We ran PBE0-D3(BJ)//ωB97X-D3(BJ) on the reactant complex of the gas-phase reaction Hf(CH3)2Cp2 + Si(OH)3(Si(OH)3) → Hf(Si(OH)3)(CH3)Cp2 + Si(OH)3(CH3) (singlet; second reactant: a molecular model of an oxygen vacancy, which is an Si-Si bond; surface modeled: silica) (remark: not checked against measurements) and found that its relative enthalpy ΔH at 298 K (isolated reactants taken as zero) is -30.1 kJ mol⁻¹.
We ran r²SCAN-D4//rev-vdW-DF2 on the sublimation 1/2 Cd2(C12H28NP2Se2)2(Me)2(s) → CdC13H31NP2Se2(g) (C12H28NP2Se2 has SMILES CC(C)P(=[Se])(N=P([Se-])(C(C)C)C(C)C)C(C)C) (molecular crystal, space group P-1, 1 formula unit per primitive cell) (remark: the same calculation in rev-vdW-DF2 missed its lab check on differences between like compounds) and found that its magnitude of the static lattice energy (vibrations neglected) is 140.2 kJ mol⁻¹ and its subl. enthalpy (298 K) is 136.0 kJ mol⁻¹.
When the gas-phase proton-transfer reaction SiF3NH2 + NH3 → SiF2(NH2)2 + HF is calculated with ωB97X-D3(BJ), the d(Si–N) of the new bond in the first product is 1.69 Å, the Mayer's bond order for the new silicon-nitrogen bond in the first-listed product is 1.26, the charge on Si in the first product from Hirshfeld population analysis is 0.55 e, the interatomic distance R(H-F) of the newly created bond in the second product is 0.93 Å and the H–F Mayer bond order in the second product (new bond) is 0.97.
We ran HSE06 on r²SCAN+rVV10 geometries on a bilayer of PtSSe (Se-Pt-S from the bottom) on H-MoTe2 in AbA BaC stacking (sites lettered from the bottom, anions in capitals, strained to a common lattice) (remark: not checked against measurements) and found that its absolute K-point VBM position (referenced to the vacuum above) is -6.108 eV, its fraction of the VBM state localized on layer 1 from the bottom is 100 %, its fraction of the VBM state localized on layer 2 from the bottom is 0.00 %, its vacuum-aligned CBM at fractional position 0.73 along Γ→K (top-side vacuum reference) is -4.738 eV, its CBM weight on layer 1 from the bottom is 13 % and its CBM weight on layer 2 from the bottom is 87 %.
We ran rev-vdW-DF2//r²SCAN+rVV10 on the etch step (*N)(*O)2Si(NH2) + HF(g) + NH3(g) → (*N)(*O)SiF(NH2) + *OH + NH3(g) (HF breaking the Si-O back bond, with NH3 as the proton's relay) on amorphous Si2N2O with 1.7 NH2, 3.4 OH and 3.4 NH per nm² (at the Si that starts bonded to O at 1.63, O at 1.64, N at 1.71 and N at 1.72 Å, whose 1.63 Å bond breaks, 1.18 nm² cell) (remark: r2SCAN+rVV10 missed its lab check on barriers; a better way to the gas may need less; a higher saddle may lie on the way; a proton is already shared or passed in the adsorbed state; its edge-sharing tetrahedra may be unusually reactive; one patch of a glass that a learned potential made; one site of one small amorphous model; other bonds change too; the saddle covers only a later part of the step; the surface is metastable, as it has a lower form) and found that its overall activation energy (maximum energy rise from any state to any later state, desorption included) is 1.40 eV.
When near-interface N_O plus H in an a-Al2O3/a-InGaZnO4 stack (2.7 Å into the amorphous InGaZnO4 from interface 2) is calculated with HSE06 (remark: one site in one model; the glass itself may hold the carrier; the passivant doesn't stay bonded at the defect; a nearby site is lower; a lower state of another sort isn't counted; includes a wider rearrangement of the stack; an unsure charge correction; its depth differs with its charge; this method missed its lab check), the Fermi level above the amorphous InGaZnO4 VBM at which charge states +6 and +3 have equal formation energy is 1.63 eV.
When a C atom (in C9H17N2O3Ti; bonded to H, 2 C and Ti) of the adsorbed product of the step O-Ti(C5H5)(NMe2)2* + O3 → O-Ti(NMe2)2(C5H5O3)* (earlier: TiCp(NMe2)3 binds at O-H and loses NMe2 as HNMe2) on (101) face of alpha-cristobalite SiO2 carrying 4.9 hydroxyls per square nanometre as single silanols (coverage 0.61 per nm²) is calculated with r²SCAN on r²SCAN+rVV10 geometries (remark: the product may have lower forms), the ground-state Bader charge of C is -0.33 e, the Bader charge of C with the core hole (hole charge included) is -1.18 e and the screening electrons gained by the adsorbate with the core hole (Bader count, which overstates charge transfer) is 0.11.
We ran optB88-vdW//rev-vdW-DF2 on the reaction Ru(acac)3* → Ru(acac)2* + acac* on Ru(0001) precovered with 5.0 O per nm² (1.59 nm² cell, acac: acetylacetonate) (remark: the same calculation in rev-vdW-DF2 missed its lab check on clean surfaces' barriers; the barrier may be far too high, as the path may not begin at the reactant's lowest pose; DFT didn't follow the whole path; the clean surface's value is doubtful) and found that its transition-state energy relative to that on the clean surface, both referenced to the gas phase is 1.30 eV.
When Ti at the Ir(111)/TiN(001) coincidence interface (substituting on the most compressed Ir site, one solute atom per 1.02 nm², matched at 16:11 surface cells, rotated by 4.3°, TiN strained by 3.6% and 0.3%) is calculated with r2SCAN (remark: not checked against measurements; an idealized interface, with no sites tried inside the TiN), the segregation energy relative to a substitutional site in bulk Ir (negative = favorable segregation) is -0.04 eV.
When the reaction NH2* → NH* + H* (decomposition of an adsorbed fragment; the group's H moves to a surface Si atom that is two bonds from its site, and its N atom bonds to a surface Si atom that is bonded to its site) at the two atoms of one dimer (Si-NH2 and Si-H) on otherwise clean Si(001)-(2×1) surface (2.36 nm² cell) is calculated with transition-state theory on RPBE//r²SCAN+rVV10 (remark: r2SCAN+rVV10 missed its lab check on barriers; a spin crossing wasn't calculated; its electronic state is in doubt), the log10 of the rate constant in s⁻¹ at 400 °C is -1.3, the log10 of the rate constant in s⁻¹ at 600 °C is 1.9, the log10 of the rate constant in s⁻¹ at 800 °C is 3.9 and the log10 of the rate constant in s⁻¹ at 1000 °C is 5.3.
When the Mg_Zr-Y_Zr complex in monoclinic zirconium(IV) oxide (charge -1) is calculated with r2SCAN, the Bader partial charge q on one oxygen atom lying 1.4 Å from the defect center is -1.40 e, the Bader partial charge q on one oxygen atom lying 1.7 Å from the defect center is -0.76 e, the Bader partial charge q on one oxygen atom lying 2.5 Å from the defect center is -1.32 e, the Bader partial charge q on one oxygen atom lying 2.7 Å from the defect center is -1.38 e, the O Bader charge averaged over 2 atoms of the type with the lower signed value among 2 types 2.9 Å from the defect center is -1.37 e and the Bader charge of one O atom 2.9 Å from the defect center (higher value of the 2 types at that distance) is -0.77 e.
We ran HSE06 ΔSCF on r²SCAN geometries on Na on Mg's site next to a vacancy of O in MgO [Fm-3m] (charge +1, atom: Mg with 5 O at 1.96 to 2.07 Å, 2.3 Å from the defect) (remark: such values missed their lab check, which had only other elements; the frozen core may make Mg's shifts 10 to 20% too large) and found that its Mg 2p binding energy shift with respect to the pristine bulk is 0.77 eV.
We ran r2SCAN on a free-standing 1.12 nm thick (101) film of CuAl2 [I4/mcm] (18 atomic layers, both faces Al-terminated and cut 0.34 Å above the next Cu layer, with 4.3 Cl atoms/nm² adsorbed in an ordered layer on the top face, 300 K, current along [010]) (remark: not checked against measurements) and found that its ballistic conductance per unit width at E − E_F = -0.2 eV is 8.74 G₀/nm, its ballistic conductance per unit width at E − E_F = -0.1 eV is 7.59 G₀/nm, its ballistic conductance per unit width at E − E_F = +0.1 eV is 7.26 G₀/nm and its ballistic conductance per unit width at E − E_F = +0.2 eV is 7.28 G₀/nm.
When Rh on Ge's site in rutile GeO2 [P42/mnm] (charge 0, spin 1/2, about D2h symmetry, nucleus: Ge with 6 O at 1.86 to 1.91 Å, 3.45 Å from the atom with the most spin, mean of 4 alike) is calculated with HSE06 (remark: the isotropic part lacks core polarization), the a_iso(⁷³Ge) is 1.73 MHz and the ⁷³Ge dipolar hyperfine constant T (A∥ = a_iso + 2T) is -0.02 MHz.
We ran r2SCAN on a Ga atom (bonded to 5 O; 2.43 Å from the defect) at interstitial H (charge -1; as a hydroxyl; nearest metals Ga at 2.4 Å, In at 2.5 Å, Ga at 2.7 Å, Zn at 2.7 Å and In at 2.7 Å) in amorphous 2:1:1 indium-gallium-zinc oxide (remark: not checked against measurements; a learned potential made the glass; metals trap two of the electrons, and in HSE06 such forms are almost never as stable as charge +1; includes a lasting rearrangement of the glass; without the cell's charged background, about 0.2 eV higher per unit of positive charge; with the core hole its sign may differ) and found that its ΔE_B(Ga 1s, initial state) with respect to the pristine-film Ga average is -0.31 eV and its Ga 1s binding energy shift in the initial-state approximation, relative to the same atom without the defect is -0.01 eV.
We ran PBEsol ΔSCF on r²SCAN geometries on the Ge_Al-Ti_Al complex in 2H-aluminium nitride (charge -2, atom: N with 3 Al at 1.79 to 1.98 Å and 1 Ti at 1.89 Å, 1.9 Å from the defect) (remark: such values missed their lab check) and found that its N 1s binding energy shift with respect to the pristine bulk is -2.28 eV.